DFT results

At the WC level, a (110) slab of cubic AsCoNi (space group No. 216) (9.5 Å thick film) (remark: doubtful: it includes the strain energy of another functional's geometry) shows a γ_surf of 1.67 J/m².
According to PBEsol, the neutral point defect Vac_Cd (site 2 of 2) in orthorhombic Cd2Hg2MgS5 (space group No. 44) (30-atom cell, μi = μi(pure element)) (remark: doubtful) has a ΔEf of 3.89 eV.
According to r2SCAN, a (10-10) slab of hexagonal Ag3As2Ca3Sb (space group No. 189) (18.7 Å thick film) (remark: doubtful) has an E_vac − EF of 2.15 eV.
According to r2SCAN, cubic Co4FeZr (space group No. 216) has a unit cell dimension a of 6.731 Å, a crystallographic density Dx of 8.337 g cm⁻³, an average nearest-neighbor distance of 2.513 Å and an average distance between Fe and its 16 nearest neighbours of 2.821 Å.
At the r2SCAN level, a sheet of S4Se4TiZr3 (remark: doubtful) shows an E_vac − E_VBM of 5.85 eV.
According to HSE06, a (001) slab of orthorhombic rubidium permanganate (space group No. 62) (7.6 Å thick film) has a calculated band-gap energy of 3.70 eV.
According to r2SCAN, the (11-20) surface of CaMgAu4In2 (space group R-3m) (11.9 Å film) has an average nearest-neighbor distance of 2.830 Å, a vertical distance between the film's topmost and bottommost nuclei of 9.811 Å and a shortest interatomic distance of 2.689 Å.
At the HSE06 level, N substituting for Se (site 3 of 5) in NbW3Se5Te3 (space group P3m1) (1 in 15) (remark: doubtful: it includes the strain energy of another functional's geometry) shows an energy of substitution of 1.72 eV.
According to PBEsol, the (100) surface of BaPt2As2 (space group I4/mmm) (4.5 Å film) has an E_vac − EF of 3.57 eV.
According to r2SCAN, the point defect Zr_Lu in tetragonal Lu2MnSe4 (space group No. 141) (1 in every 8 substituted) (remark: doubtful: it includes the strain energy of another functional's geometry) has an energy of substitution of 1.79 eV.
According to PBEsol, the point defect Pt_Au (site 2 of 3) in orthorhombic Au5Pd6Zn (space group No. 71) (Pt doping level: 4%) has a unit cell dimension a of 4.025 Å, a lattice constant b of 7.599 Å, a lattice constant c of 12.08 Å, an average of the 12 shortest interatomic distances from the doping site of 2.793 Å and an atomic volume change ΔΩ/Ω0 of -0.352 %.
According to r2SCAN, rhombohedral AgFr3K2PSb (space group No. 160) has an average volume per atom of 40.0 A^3/atom.
According to HSE06, a (110) film of Au2MnZn (film thickness ~9 Å) has a total magnetic moment per atom of 1.17 μB/atom.
At the r²SCAN+D3(BJ) level, a sheet of monoclinic Pt2Se10Ta2Ti (space group No. 8) (thickness 1 layer) shows a density of states within about 0.2 eV of the Fermi energy of 0.282 states/eV per atom.
According to r²SCAN+D3(BJ), a (001) slab of tetragonal AlMo4S8 (space group No. 119) (14.5 Å thick film) has a density of states within about 0.2 eV of the Fermi energy of 0.316 states/eV per atom, a spin polarisation near the Fermi level of 1.54 % and a largest single-site spin moment (m_max) of 0.220 Bohr magnetons.
According to HISS, Sr2Pb4TeSe5 (space group C2/m) has a calculated band-gap energy of 1.68 eV.
According to r2SCAN, a neutral Au vacancy in Ta3Nb2Au (space group P4/mmm) (24-atom cell) has a density of states within about 0.4 eV of the Fermi energy of 0.949 states/eV per atom.
According to r2SCAN, a neutral Pd-on-Sn antisite (site 2 of 3) in Sr2PdCu3Sn4 (space group P-4m2) (30-atom cell) has an average displacement of first-nearest-neighbor atoms away from the defect site of -0.015 Å and a maximum atomic displacement in the host lattice of 0.152 Å.
At the rMS-RPBEl level, a (110) slab of tetragonal MoTa2 (space group No. 139) (9.1 Å thick film) shows a density of states within about 0.2 eV of the Fermi energy of 0.838 states/eV per atom.
According to PBEsol, tetragonal Ag2Cr3O16Sc2W (space group No. 115) has an average volume per atom of 12.5 A^3/atom.
According to BEEF-vdW, CaRu2BSi2 (space group P4/mmm) has a calculated band-gap energy of 0.00 eV.
At the LDA (VWN) level, tetragonal C3Hf2Nb (space group No. 139) shows a density of states within about 0.2 eV of the Fermi energy of 0.249 states/eV per atom.
According to r2SCAN, a (001) slab of orthorhombic InZn5Zr6 (space group No. 71) (19.6 Å thick film) has a γ_surf of 1.78 J/m².
According to PBEsol, monoclinic Cd3MgSeTe3 (space group No. 6) has a ΔEf of -0.53 eV per atom.
At the PBEsol level, the point defect Lu_Mo in layered hexagonal MgMoN2 (1 in every 8 substituted) shows a unit cell dimension a of 2.945 Å, a lattice constant c of 10.47 Å, an average of the 6 shortest interatomic distances from the doping site of 2.205 Å and an atomic volume change ΔΩ/Ω0 of 2.821 %.
According to HISS, a (101) slab of tetragonal Hf4TiZn5 (space group No. 123) (12.6 Å thick film) has a calculated band-gap energy of 0.00 eV.
According to r2SCAN, the point defect La_Sr in tetragonal Ni4Sb4Sr3 (space group No. 121) (1 in every 9 substituted) has an energy of substitution of -0.29 eV.
According to r2SCAN, Pb substituting for Sb (site 3 of 3) in Pt2SnSb3 (space group Pm) (16.7% Pb) has a unit cell dimension a of 5.416 Å, a lattice constant b of 3.951 Å, a lattice constant c of 6.709 Å, an average of the 4 shortest interatomic distances from the doping site of 2.823 Å and an atomic volume change ΔΩ/Ω0 of 1.115 %.
At the SCAN+rVV10 level, the point defect P_C (next to 3 Hf and 3 Nb) in rhombohedral C4HfNb2Ta (space group No. 160) (1 in every 16 substituted) (remark: doubtful: it includes the strain energy of another functional's geometry) shows an energy of substitution of 1.36 eV.
According to HSE06, the (11-20) surface of 2H-YCuO2 (space group P63/mmc) (8.8 Å film) has an average nearest-neighbor distance of 1.907 Å, a vertical distance between the film's topmost and bottommost nuclei of 6.863 Å and a shortest interatomic distance of 1.800 Å.
According to r2SCAN, the point defect Ru_Fe in orthorhombic CuFePt2 (space group No. 47) (1 in every 8 substituted) has a density of states within about 0.4 eV of the Fermi energy of 0.550 states/eV per atom, a spin polarisation near the Fermi level of -2.01 %, a total spin magnetic moment of the cell of 1.692 Bohr magnetons and a largest single-site spin moment (m_max) of 3.522 Bohr magnetons.
At the HSE06 level, monoclinic Ir2Ni8Zn (space group No. 12) shows a density of states within about 0.4 eV of the Fermi energy of 0.760 states/eV per atom.